Crystal & Symmetry & System & Method & Remark & Result \\
\hline
hexagonal C3 Ca3 Se1(11$\bar{2}$0) surface & No. 187 & t$_{film}$ = 4.0 Å & hybrid DFT (HSE06) & - & E$_{vac}$ − E$_{VBM}$ 3.37 eV \\
orthorhombic Ag6 Al5 Cu3 Sn1 & No. 42 & - & MACE-MPA-0 (machine-learned potential) & doubtful: it includes the strain energy of another functional's geometry & formation energy from the elements 0.07 eV per atom \\
ferroelectric α-K2ZnBr4 & P21 & neutral Br vacancy (site 4 of 4), 28-atom cell, from the pure elements & WC & doubtful: it includes the strain energy of another functional's geometry & ΔE$_f$ 3.76 eV \\
tetragonal Ag1 Mo1 Nb2 Ru4 & No. 123 & palladium-for-silver substitution, 1 of 4 replaced & SG4 & doubtful: it includes the strain energy of another functional's geometry & energy of substitution -0.73 eV \\
Sc8As4S3 & C2/m & Ti substituting for Sc (next to 2 As and 3 S), 1 in 16 & r2SCAN+rVV10 & - & electronic density of states near the Fermi level (within about 0.4 eV) 0.423 states/eV per atom \\
monoclinic diantimony trisulfide & No. 11 & nanosheet, 1-layer slab & r2SCAN+rVV10 & - & E$_{vac}$ − E$_{VBM}$ 5.24 eV \\
orthorhombic Au1 Ba1 Sc1 Te3(110) surface & No. 63 & t$_{film}$ = 8.3 Å & HSEsol & - & electron affinity (EA) 3.14 eV \\
cubic Al2 C1 N1 Sc6 & No. 225 & neutral aluminum vacancy, relative to the pure elements, supercell of 40 atoms & hybrid DFT (HSE06) & doubtful: it includes the strain energy of another functional's geometry & ΔE$_f$ 4.47 eV \\
rhombohedral Gd4 O9 Sr3 & No. 146 & neutral oxygen vacancy (site 1 of 3), relative to the pure elements, supercell of 32 atoms & hybrid DFT (HSE06) & doubtful: it includes the strain energy of another functional's geometry & ΔE$_f$ 6.18 eV \\
Fe2Co3Ge & P-3m1 & (10-10) surface, 10.3 Å film & DFT (PBEsol) & - & net magnetization 1.58 μB/atom \\
MgPb7Se8 & P-1 & neutral Cu interstitial, 32-atom cell, from the pure elements & DFT (PBEsol) & - & ΔE$_f$ 1.23 eV \\
trigonal Bi4 In1 Se7 & No. 164 & neutral bismuth vacancy (site 2 of 2), relative to the pure elements, supercell of 36 atoms & PBEsol+D3(BJ) & doubtful: it includes the strain energy of another functional's geometry & ΔE$_f$ 3.15 eV \\
tetragonal Al2 Ni1 Pd11 Ta2 & No. 139 & - & PET-OMat-S (machine-learned potential) & - & mean atomic volume 14.9 Å^3/atom \\
W4Mo3 & C2/m & (110) surface, 13.0 Å film & PET-OMAD-S (machine-learned potential) & - & surface energy 3.56 J/m2 \\
tetragonal Au3 Pd1 Zr2 & No. 99 & nickel-for-palladium substitution, 1 of 4 replaced & hybrid DFT (HSE06) & - & electronic density of states near the Fermi level (within about 0.4 eV) 0.273 states/eV per atom \\
monoclinic As2 Ga6 P1 Sb3 & No. 5 & - & DFT (r2SCAN) & - & hole effective mass m$_h$* harmonically averaged over directions 0.078 m_0; mixing enthalpy with respect to C2 Ga$_6$PAs$_5$ and C2 Ga$_6$PSb$_5$ 33.26 meV/atom \\
monoclinic Cu1 Ni2 S2 Te4 & No. 8 & - & HSE06+D3(BJ) & - & electronic density of states near the Fermi level (within about 0.4 eV) 0.395 states/eV per atom \\
ZrPd3 & I4/mmm & neutral Pd vacancy (site 2 of 2), 32-atom cell & DFT (r2SCAN) & - & mean outward relaxation of the nearest neighbours around the defect -0.036 angstrom; maximum change in position of a host atom 0.046 angstrom \\
Ga4AsSb3 & P-4m2 & neutral As vacancy, 32-atom cell, from the pure elements & PET-OMAD-S (machine-learned potential) & - & ΔE$_f$ 2.69 eV \\
cubic yttrium hypocarbide(001) surface & No. 227 & t$_{film}$ = 5.1 Å & r2SCAN+SOC & - & surface energy 0.92 J/m2 \\
orthorhombic Fe5 Zn1 & No. 65 & - & DFT (PBEsol) & - & mean atomic volume 11.3 Å^3/atom \\
monoclinic C1 N2 Sc6(100) surface & No. 12 & t$_{film}$ = 20.6 Å & HSEsol & - & work function φ 2.55 eV \\
cubic Mn1 Ta2 W1 & No. 225 & chromium-for-tungsten substitution, 25% Cr-doped & GAM & - & electronic density of states near the Fermi level (within about 0.4 eV) 0.750 states/eV per atom \\
trigonal Ag1 Co1 & No. 164 & - & DFT (r2SCAN) & doubtful: it includes the strain energy of another functional's geometry & formation energy from the elements 0.25 eV per atom \\